Task: estimate the r²SCAN with spin–orbit coupling result for Ba5Sb2OS (P4/mmm).
Answer: r2SCAN band gap with spin-orbit coupling 0.71 eV

Q: What does r2SCAN meta-GGA give for Ti<sub>2</sub>Fe<sub>3</sub>Sn<sub>2</sub> (#160)?
A: The density of states at the Fermi energy including spin-orbit interaction is 0.70 per eV per atom.